{"formula": "bare α-MoO3(010)", "case": "ligand transfer O* + CCl4 → O-CCl3* + Cl*, which hands Cl to a top Mo atom (originally bonded to 6 O), 1.29 nm² cell", "xc": "r²SCAN+rVV10", "remark": "not checked against measurements; the slab may be too thin", "adsorption energy before reaction (negative if bound) [eV]": -0.29, "reaction energy (from the separated reactants to the product) [eV]": 0.31}